Simulation summary

When the reaction GeH2* → GeH* + H* (decomposition of an adsorbed fragment; the group's H moves to a surface Si atom that is bonded to its site) bridging neighbouring atoms of two dimers in one row (Si and Si) on clean Si(001)-(2×1) apart from the reaction site (2.36 nm² supercell) is calculated with r2SCAN+rVV10, the zero-point vibrational energy correction to the barrier height is -0.09 eV.
We ran r2SCAN+rVV10 on the reaction O-H* + SiMe3(OEt) → O-SiMe2(OEt)* + CH4 (first ligand exchange) on a-SiO2 with 4.1 OH/nm² (1.45 nm² supercell) (remark: one patch of a glass that a learned potential made; the saddle covers only part of the step) and found that its zero-point energy correction to the activation energy from the adsorbed state is -0.08 eV and its ZPE correction to the apparent activation barrier, measured from the separated reactants is -0.08 eV.